{"formula": "Al₂GaIn₃As₆", "sg": "No. 8", "case": "neutral aluminum-on-arsenic antisite defect (Al_As) (next to 1 Al and 3 In), 36-atom cell, chemical potentials of the pure elements", "xc": "MACE-MPA-0 (machine-learned potential)", "formation enthalpy [eV]": 1.84}
{"formula": "PuB₂C", "sg": "No. 166", "case": "neutral carbon-on-boron antisite defect (C_B), 24-atom cell, chemical potentials of the pure elements", "xc": "GGA-PBEsol", "formation enthalpy [eV]": 0.64}
{"formula": "IrCaNaH₆", "sg": "No. 216", "case": "neutral iridium vacancy (V_Ir), 72-atom cell, chemical potentials of the pure elements", "xc": "r²SCAN", "formation enthalpy [eV]": 9.43}
{"formula": "RhSrBaGe", "sg": "No. 160", "case": "neutral nitrogen in an interstitial position (Nᵢ), 28-atom cell, chemical potentials of the pure elements", "xc": "r2SCAN+SOC", "remark": "doubtful: it includes the strain energy of another functional's geometry", "formation enthalpy [eV]": 0.24}
{"formula": "Al₂Ta₅TiC₄", "sg": "No. 164", "case": "neutral aluminum vacancy (V_Al), 48-atom cell, chemical potentials of the pure elements", "xc": "HSE06", "remark": "doubtful: it includes the strain energy of another functional's geometry", "formation enthalpy [eV]": 3.66}
{"formula": "Ru₂La₃", "sg": "No. 167", "case": "neutral argon in an interstitial position (Arᵢ), in the lanthanum-rich limit, using a cell of 30 atoms", "xc": "PET-OMAD-S (machine-learned potential)", "formation enthalpy [eV]": 0.91}
{"formula": "LiSbS2", "sg": "R-3", "case": "neutral S vacancy (6-fold site), 48-atom cell, from the pure elements", "xc": "r²SCAN", "formation enthalpy [eV]": 1.67}
{"formula": "2H-chromium disulfide", "case": "neutral sulfur vacancy (V_S), in the chromium-rich limit, using a cell of 24 atoms", "xc": "r2SCAN-L", "remark": "doubtful: it includes the strain energy of another functional's geometry", "formation enthalpy [eV]": 0.76}
{"formula": "Hg₂AsCl₂", "sg": "No. 12", "case": "neutral interstitial arsenic (Asᵢ), 40-atom cell, chemical potentials of the pure elements", "xc": "r2SCAN+D3(BJ)-ATM", "formation enthalpy [eV]": 1.84}
{"formula": "Li₂H₄O₂BrI", "sg": "No. 25", "case": "neutral iodine-on-bromine antisite defect (I_Br), 40-atom cell, chemical potentials of the pure elements", "xc": "GGA-PBEsol", "formation enthalpy [eV]": 0.53}
{"formula": "MgZr2Pt", "sg": "P4mm", "case": "neutral Zr vacancy (13-fold site), 32-atom cell, from the pure elements", "xc": "GGA-PBEsol", "formation enthalpy [eV]": 3.45}
{"formula": "CoMnNbHf", "sg": "No. 216", "case": "neutral hafnium-on-manganese antisite defect (Hf_Mn), 32-atom cell, chemical potentials of the pure elements", "xc": "r²SCAN", "remark": "doubtful: it includes the strain energy of another functional's geometry", "formation enthalpy [eV]": 2.54}
{"formula": "InBa₃Sb₂O₉", "sg": "No. 164", "case": "neutral barium vacancy (V_Ba) (site 1 of 2), 45-atom cell, chemical potentials of the pure elements", "xc": "SCAN", "remark": "doubtful: it includes the strain energy of another functional's geometry", "formation enthalpy [eV]": 5.39}
{"formula": "LaScSn6", "sg": "P4/mmm", "case": "neutral Sc-on-Sn antisite (next to 4 Sc and 8 Sn), 32-atom cell, from the pure elements", "xc": "r²SCAN", "remark": "doubtful", "formation enthalpy [eV]": -1.59}
{"formula": "GaIn₄N₅", "sg": "No. 44", "case": "neutral hydrogen in an interstitial position (Hᵢ), 30-atom cell, chemical potentials of the pure elements", "xc": "HSE06", "remark": "doubtful: it includes the strain energy of another functional's geometry", "formation enthalpy [eV]": 0.72}
{"formula": "Ru8GeSi7", "sg": "P4/mmm", "case": "neutral Ru vacancy (next to 8 Si), 32-atom cell, from the pure elements", "xc": "MACE-MPA-0 (machine-learned potential)", "formation enthalpy [eV]": 2.26}
{"formula": "Zn₃Cu₂Ta", "sg": "No. 123", "case": "neutral zinc-on-tantalum antisite defect (Zn_Ta), 24-atom cell, chemical potentials of the pure elements", "xc": "HSE06", "remark": "doubtful: it includes the strain energy of another functional's geometry", "formation enthalpy [eV]": 0.60}
{"formula": "ZrLi₂Rb₂Te₄", "sg": "No. 5", "case": "neutral tellurium vacancy (V_Te), 36-atom cell, chemical potentials of the pure elements", "xc": "r²SCAN", "formation enthalpy [eV]": 3.91}
{"formula": "Ni₅Ir₃", "sg": "No. 65", "case": "neutral iridium vacancy (V_Ir) (next to 2 Ir and 10 Ni), in the nickel-rich limit, using a cell of 32 atoms", "xc": "r2SCAN+rVV10", "formation enthalpy [eV]": 1.84}
{"formula": "TiAl7", "sg": "C2/m", "case": "neutral Al vacancy (site 2 of 4), 32-atom cell, Al-rich", "xc": "GGA-PBEsol", "formation enthalpy [eV]": 0.81}
{"formula": "Mn₂CrC", "sg": "No. 63", "case": "neutral oxygen in an interstitial position (Oᵢ), 24-atom cell, chemical potentials of the pure elements", "xc": "revTPSS", "remark": "doubtful: it includes the strain energy of another functional's geometry", "formation enthalpy [eV]": 0.32}
{"formula": "PtBa₂LiO₆", "sg": "No. 225", "case": "neutral lithium vacancy (V_Li), 40-atom cell, chemical potentials of the pure elements", "xc": "WC", "remark": "doubtful: it includes the strain energy of another functional's geometry", "formation enthalpy [eV]": 4.81}
{"formula": "Zn₄Cd₃S₇", "sg": "No. 8", "case": "neutral interstitial sulfur (Sᵢ), 28-atom cell, chemical potentials of the pure elements", "xc": "HSE06", "remark": "doubtful: it includes the strain energy of another functional's geometry", "formation enthalpy [eV]": 1.81}
{"formula": "Ga₈P₅As₃", "sg": "No. 160", "case": "neutral phosphorus vacancy (V_P) (site 4 of 5), 48-atom cell, chemical potentials of the pure elements", "xc": "GGA-PBEsol", "formation enthalpy [eV]": 3.40}
{"formula": "In₄SnMgSe₈", "sg": "No. 160", "case": "neutral indium vacancy (V_In) (6-fold site), 28-atom cell, chemical potentials of the pure elements", "xc": "HSE06", "remark": "doubtful: it includes the strain energy of another functional's geometry", "formation enthalpy [eV]": 1.65}
{"formula": "Pb₃TeO₄I₂", "sg": "No. 5", "case": "neutral lead vacancy (V_Pb) (site 3 of 3), 30-atom cell, chemical potentials of the pure elements", "xc": "HSE06", "remark": "doubtful: it includes the strain energy of another functional's geometry", "formation enthalpy [eV]": 4.59}
{"formula": "Ge₁₅Si", "sg": "No. 8", "case": "neutral silicon vacancy (V_Si), in the germanium-rich limit, using a cell of 64 atoms", "xc": "HSE06", "remark": "doubtful: it includes the strain energy of another functional's geometry", "formation enthalpy [eV]": 3.47}
{"formula": "NbWMo2Se8", "sg": "Imm2", "case": "neutral Se vacancy (site 3 of 4), 24-atom cell, from the pure elements", "xc": "r2SCAN+rVV10", "formation enthalpy [eV]": 3.41}
{"formula": "PdLa₂As₂", "sg": "No. 194", "case": "neutral arsenic-on-palladium antisite defect (As_Pd), 30-atom cell, chemical potentials of the pure elements", "xc": "r2SCAN+SOC", "remark": "doubtful: it includes the strain energy of another functional's geometry", "formation enthalpy [eV]": 1.44}
{"formula": "NbN", "sg": "P-62m", "case": "neutral N vacancy, 36-atom cell, N-rich", "xc": "PET-MAD-S 1.6 (machine-learned potential)", "formation enthalpy [eV]": 2.85}
{"formula": "Ta3NbW2Ru2", "sg": "Pmm2", "case": "neutral Ta vacancy (site 2 of 3), 32-atom cell, from the pure elements", "xc": "SevenNet-l3i5 (machine-learned potential)", "formation enthalpy [eV]": 2.64}
{"formula": "B₇P₄AsSb₂", "sg": "No. 8", "case": "neutral boron vacancy (V_B) (site 3 of 7), 42-atom cell, chemical potentials of the pure elements", "xc": "HSE06", "remark": "doubtful: it includes the strain energy of another functional's geometry", "formation enthalpy [eV]": 2.73}